- Hf4S3Se3Te2 in P1, neutral S vacancy (site 3 of 3), supercell of 24 atoms: HSE06+D3(BJ) density of electronic states g(E) within roughly 0.4 eV on either side of the Fermi level 0.203 states/eV per atom